Simulation summary

Calculations on Si substituting for P in ordered InP₀.₄As₀.₂Sb₀.₄ in No. 8 (1/6 substitution) with MACE-MPA-0 (machine-learned potential) yield a substitution energy of 1.05 eV.
With DFT-HSE06, we obtain for Ta2Ni3Rh in Amm2 an energy of formation of -0.41 eV/atom.
With optB88-vdW, we obtain for BaScZn₂ in No. 123 a density of states within about 0.2 eV of the Fermi level of 0.777 states/eV per atom and a mean Fermi velocity of 4.126 10⁵ m/s.
Calculations on LaCu₂P₂ in No. 164 with DFT-PBEsol yield a density of states within about 0.2 eV of the Fermi level of 0.567 states/eV per atom, a shear modulus (Hill average) of 38.54 GPa, a Young's modulus (Hill average) of 103.3 GPa, an elastic constant C11 of 171.1 GPa, an elastic constant C12 of 66.71 GPa and an elastic constant C13 of 74.34 GPa.